methylated amorphous SiO2 (a model of SiOCH), with 2.8 Si-CH3 and 1.4 OH per nm², reaction [C2H3O2]* + Ru(dmpd)2 → dmpd* + [C2H3O2]Ru(dmpd) (Ru(dmpd)2 = bis(2,4-dimethylpentadienyl)ruthenium) at a full inhibitor layer of acetic acid (bound by AcOH + OH* → C2H3O2* + H2O; 0.7 per nm²), 1.45 nm² cell; HSE06-D3(BJ)//r2SCAN+rVV10 (remark: not checked against measurements; a higher saddle may lie on the way; a spectator ligand has slipped on or left its metal; from a constrained structure, not a true saddle; one patch of a glass that a learned potential made; the slab may have a lower form); transition-state energy (relative to the separated reactants): 3.27 eV; activation barrier (from the adsorbed state): 4.00 eV
amorphous InGaZnO4 with a low mass density of 5.53 g cm⁻³, O atom (bonded to 1 In, 1 Ga and 1 Zn; 2.73 Å from the defect) at an O vacancy holding one H (charge +1; as H on metal; the missing O was bonded to 1 In and 2 Ga; nearest metals Ga at 1.8 Å, Ga at 1.8 Å, In at 2.2 Å, Zn at 3.4 Å and In at 3.4 Å); r²SCAN (remark: not checked against measurements; a learned potential made the glass; without the cell's charged background, about 0.2 eV higher per unit of positive charge; with the core hole its sign may differ); initial-state O 1s binding-energy shift (relative to its element's mean in the defect-free film): 0.15 eV; initial-state O 1s binding-energy shift (relative to the same atom without the defect): 0.30 eV